Q: What does DFT-LDA give for B2 YCu (external pressure of 2 GPa)?
A: The volume is 18.9 Å³/atom.

Task: estimate the PET-MAD-S 1.6 (machine-learned potential) result for Pt2Co2GeSi3 (Pm) (+2.4% biaxial strain in the (001) plane).
Answer: volume 14.0 Å³/atom